DFT results

r²SCAN gives the (100) face of tetragonal neptunium tetraboride (NpB4) [P4/mbm, No. 127] (outermost layer NpB, subsurface B) an outward relaxation of surface B atoms relative to the slab center of 0.01 Å and an outward relaxation of surface Np atoms relative to the slab center of -0.03 Å.
r2SCAN+rVV10 gives the (131) face of orthorhombic lead sulfide (PbS) [Cmcm, No. 63] (outermost layer Pb, subsurface S) an outward relaxation of surface Pb atoms relative to the slab center of -0.14 Å.
r²SCAN gives the (111) face of cubic gadolinium dihydride (GdH2) [Fm-3m, No. 225] (outermost layer H, subsurface Gd) an outward relaxation of surface H atoms relative to the slab center of 0.06 Å.
r²SCAN predicts that the (100) surface of TaCrP [Pnma] (ending in P over Cr) has an outward relaxation of surface P atoms relative to the slab center of 0.01 Å.
r²SCAN gives the (10-10) face of 4H-silver [P6_3/mmc, No. 194] (outermost layer Ag, subsurface 2 Ag) an outward relaxation of surface Ag atoms relative to the slab center of -0.14 Å.
r²SCAN gives the (100) surface of calciborite (CaB2O4) [Pccn] (ending in CaO (out of CaO3) over B, 2 O (out of CaO3), B2O2 and CaO3) (remark: The electron affinity lies outside the usual range, so it may be wrong) an outward relaxation of surface O atoms relative to the slab center of 0.03 Å and an outward relaxation of surface Ca atoms relative to the slab center of -0.24 Å.
r2SCAN+rVV10 predicts that the (100) face of triclinic CsSnSe3 [P-1, No. 2] (outermost layer Se, subsurface CsSnSe) has an outward relaxation of surface Se atoms relative to the slab center of -0.03 Å.
r²SCAN predicts that the (100) face of monoclinic KSm(SO4)2·H2O [P2_1/c, No. 14] (outermost layer O (out of OH), subsurface O (out of SO), S (out of SO), O, H (out of OH) and O) has an outward relaxation of surface O atoms relative to the slab center of -0.67 Å.